Calculated properties

| Compound | Symmetry | Case | Method | Average DOS within approximately ±0.4 eV of the Fermi level [states/eV per atom] |
|---|---|---|---|---|
| MgPtSn | F-43m | neutral Mg vacancy, 24-atom cell | PBEsol | 0.460 |